Computed values

MgGeP2 (I-42d) was studied in DFT-PBEsol, where its calculated max. energy gap near E_F equals 1.292 eV and its calculated energy gap between occupied and unoccupied states equals 1.292 eV. When MgGeP2 (sphalerite, F-43m) is measured, the band gap is 2.0 eV.
Within rev-vdW-DF2, Ga3Al2BAs6 (C2, monoclinic) (remark: doubtful: it includes the strain energy of another functional's geometry) is found to have an E_f of -0.25 eV per atom.
BaMg5Al2 (Immm, orthorhombic) was studied in DFT-PBEsol, where its E_f equals -0.09 eV per atom.
The (10-10) facet of NbMnAs (P-62m, hexagonal) (slab thickness = 5.6 Å) was studied in PBEsol+DMFT (remark: not the ground state), where its largest persistent d-electron local moment in the paramagnet equals 3.122 μ_B and its instantaneous d-shell moment (maximum over sites) equals 3.363 μ_B.
Within HSE12, the (010) facet of Y7Pt2Se2 (Imm2, orthorhombic) (slab thickness = 15.1 Å) (remark: doubtful: it includes the strain energy of another functional's geometry) is found to have a surface energy of 1.51 J m⁻².
MgCdZn2Te4 (I-4, tetragonal) was studied in DFT (r2SCAN), where its cell parameter a equals 6.336 Å and its length of lattice vector c equals 12.52 Å.
Within OFR2, the (001) facet of Ba2ScO4 (I4/mmm, tetragonal) (slab thickness = 6.6 Å) is found to have a N(E) within ~0.2 eV of E_F of 1.300 states/eV per atom.
Within rev-vdW-DF2, the (11-20) facet of YPt2Al (R-3m, rhombohedral) (slab thickness = 8.7 Å) (remark: doubtful: it includes the strain energy of another functional's geometry) is found to have a surface energy of 1.60 J m⁻².